Simulation summary

At the RPBE//rev-vdW-DF2 level, *CH₃CCH₂ → *CH₂CCH₂ + *H on the Hf/N-terminated HfN(100) facet shows an activation energy from the adsorbed reactant of 1.00 eV. At the optB88-vdW//rev-vdW-DF2 level, the reaction Ru(MeCp)2* → Ru(cyclo[C(CH2)CHCHCHCH])(MeCp)* + H* on Ru(0001) precovered with 7.5 O per nm² (1.59 nm² cell) (remark: the same calculation in rev-vdW-DF2 missed its lab check on clean surfaces' barriers; the barrier may be too high, as the path starts above the reactants' lowest state) shows an activation energy from the adsorbed reactant of 0.99 eV and a TS energy shift, covered minus clean surface, gas-referenced of 0.29 eV.